{"compound": "PH surface species on a Mo3Si(110) slab with silicon termination", "method": "rev-vdW-DF2", "shortest P-Si distance (adsorbate P, surface Si) [angstrom]": 2.22, "shortest P-Mo distance (adsorbate P, surface Mo) [angstrom]": 2.50, "shortest H-Mo distance (adsorbate H, surface Mo) [angstrom]": 1.94, "d(P–H) in the adsorbate [angstrom]": 1.58}
{"compound": "P2 surface species on a TaSi2(10-12) slab with silicon termination", "method": "rev-vdW-DF2", "remark": "the surface itself rearranges", "shortest P-Si distance (adsorbate P, surface Si) [angstrom]": 2.29, "shortest P-Ta distance (adsorbate P, surface Ta) [angstrom]": 2.52, "adsorbate P–P bond length [angstrom]": 2.28}
{"compound": "PF adsorbed on Ru/Si-terminated CsCl-type RuSi(110)", "method": "rev-vdW-DF2", "shortest P-Si distance (adsorbate P, surface Si) [angstrom]": 2.24, "shortest P-Ru distance (adsorbate P, surface Ru) [angstrom]": 2.28, "d(F–P) in the adsorbate [angstrom]": 1.61}
{"compound": "atomic P adsorbed on Ni/Si-terminated NiSi(010) (axes b < a < c)", "method": "rev-vdW-DF2", "shortest P-Si distance (adsorbate P, surface Si) [angstrom]": 2.22, "shortest P-Ni distance (adsorbate P, surface Ni) [angstrom]": 2.27}